First-principles data

Calculations on the orthorhombic Nb₂TaC₃ (010) surface (space group Immm) (t_film = 6.7 Å) with GGA-PBE (remark: doubtful: the k-mesh, or the interpolation on it, may be too coarse) yield a near-Fermi-level density of states (DOS, window half-width ≈ 0.2 eV) of 0.409 states/eV per atom.